Calculated properties

When an O atom (bonded to 2 In and 1 Zn; 3.50 Å from the defect) at interstitial H (charge -1; as a hydroxyl; nearest metals In at 2.6 Å, Zn at 2.7 Å, In at 2.7 Å, Ga at 3.0 Å and Ga at 3.1 Å) in amorphous InGaZnO4 of low density (4.75 g/cm³) is calculated with HSE06 on r2SCAN geometries (remark: such values missed their lab check; a learned potential made the glass; metals trap two of the electrons, and in HSE06 such forms are almost never as stable as charge +1), the oxygen-17 quadrupolar coupling C_Q is 4.94 MHz.